Calculated properties

Task: estimate the LC-ωPBE-D3(BJ)/SMD//B3LYP-D4 with no outer waters result for the aqueous conversion of [RuO2(C2H3O2)(OH)(H2O)] (trigonal bipyramidal, triplet, ligand bound by 1 carboxyl O) to [RuO(C2H3O2)(OH)3(H2O)] (octahedral, singlet, ligand bound by 1 carboxyl O) (balanced by liquid water; ligand, in any protonation state: acetate) (remark: not checked against measurements).
Answer: standard free energy change ΔG° at 25 °C 39.7 kJ/mol

Task: estimate the r2SCAN-D4/SMD//B3LYP-D4 with no outer waters result for the aqueous conversion of [RuO2(C3H3O4)(OH)(H2O)] (trigonal bipyramidal, triplet, ligand bound by 1 carboxyl O, protonated at carboxyl O) to [RuO2(C3H4O4)(OH)2] (trigonal bipyramidal, singlet, ligand bound by 1 carboxyl O, protonated at carboxyl O ×2) (balanced by liquid water; ligand, in any protonation state: malonate) (remark: not checked against measurements).
Answer: standard free energy change ΔG° at 25 °C 19.1 kJ/mol

Q: What does ωB97M-V/SMD//B3LYP-D4 with 12 explicit outer waters and a learned potential's vibrations give for the aqueous conversion of [Cu(NH3)4(H2O)]³⁺ (square pyramidal, singlet) to [Cu(NH3)4(H2O)2]³⁺ (octahedral, singlet) (balanced by liquid water) (remark: not checked against measurements; unsure by about 10 kJ/mol)?
A: The standard free energy change ΔG° at 25 °C is 4.0 kJ/mol.

Task: estimate the ωB97M-V/SMD//B3LYP-D4 with no outer waters result for the aqueous conversion of [Ce(C2O4)2(OH)(H2O)2]²⁻ (distorted capped trigonal prismatic, doublet, ligand bound by 4 carboxyl O) to [Ce(C2O4)2(OH)(H2O)]²⁻ (trigonal prismatic, doublet, ligand bound by 4 carboxyl O) (balanced by liquid water; ligand, in any protonation state: oxalate) (remark: not checked against measurements).
Answer: standard free energy change ΔG° at 25 °C -8.9 kJ/mol

Q: What does ωB97M-V/SMD//B3LYP-D4 with 12 explicit outer waters and a learned potential's vibrations give for the aqueous conversion of [Zn(CH2N5)2(OH)(H2O)]⁻ (tetrahedral, singlet, ligand bound by 2 ring N) to [Zn(CH2N5)2(OH)(H2O)2]⁻ (trigonal bipyramidal, singlet, ligand bound by 2 ring N) (balanced by liquid water; ligand, in any protonation state: 5-aminotetrazolate) (remark: not checked against measurements; unsure by about 10 kJ/mol)?
A: The standard free energy change ΔG° at 25 °C is 7.0 kJ/mol.

Task: estimate the ωB97M-V/SMD//B3LYP-D4 with no outer waters result for the aqueous conversion of [ScBr(H2O)5]²⁺ (octahedral, singlet) to [ScBr(H2O)6]²⁺ (pentagonal bipyramidal, singlet) (balanced by liquid water) (remark: not checked against measurements).
Answer: standard free energy change ΔG° at 25 °C 8.8 kJ/mol

Q: What does LC-ωPBE-D3(BJ)/SMD//B3LYP-D4 with no outer waters give for the aqueous conversion of [Ru(NH3)6(H2O)]⁴⁺ (capped trigonal prismatic, singlet) to [Ru(NH3)6]⁴⁺ (octahedral, triplet) (balanced by liquid water) (remark: not checked against measurements)?
A: The standard free energy change ΔG° at 25 °C is -11.7 kJ/mol.

Task: estimate the LC-ωPBE-D3(BJ)/SMD//B3LYP-D4 with no outer waters result for the aqueous conversion of [Fe(C6H19N4)(OH)(H2O)2]³⁺ (distorted octahedral, sextet, ligand bound by 3 amine N, protonated at amine N) to [Fe(C6H19N4)(OH)(H2O)2]³⁺ (octahedral, doublet, ligand bound by 3 amine N, protonated at amine N) (ligand, in any protonation state: triethylenetetramine) (remark: not checked against measurements).
Answer: standard free energy change ΔG° at 25 °C 22.9 kJ/mol